## VTaSi₂ (space group Pmmm, orthorhombic)
LDA results
lattice constant a: 3.353 Å
lattice constant b: 3.767 Å
lattice constant c: 4.387 Å
density: 8.632 g/cm³
mean distance to the nearest neighbour: 2.522 Å